Computed values

| crystal | case | method | remark | result |
|---|---|---|---|---|
| gas-phase reaction Hf(N(CH3)2)3Cp + HOSiH2OSiH2OH → Hf(OSiH2OSiH2OH)(N(CH3)2)3 + CpH | path: proton relay through the neighboring OH; second reactant: a molecular model of a pair of neighbouring silanols; surface modeled: silica | PW6B95-D3(BJ)//ωB97X-D3(BJ) | not checked against measurements; the direct proton transfer may be lower | activation enthalpy at 298 K (from separated reactants, singlet path) 82.8 kJ/mol |
| hydrogenated amorphous silicon carbide (SiC:H) with 42% H (modelled as Si40C44H60) | one CH4 molecule, at one cell's lowest site, centred 2.69 Å from the nearest atom of the undisturbed glass, closest contact H to H 2.19 Å | r2SCAN+rVV10 | not checked against measurements; the glass is a bond-switching model | solution energy (from the free gas, negative if bound) -0.37 eV; zero-point correction to the solution energy 0.04 eV |